Computed values

- FeAuF6 in No. 148, (10-10) in-plane biaxial strain of -0.8%: r2SCAN+rVV10 net magnetic moment μ 0.38 Bohr magnetons per atom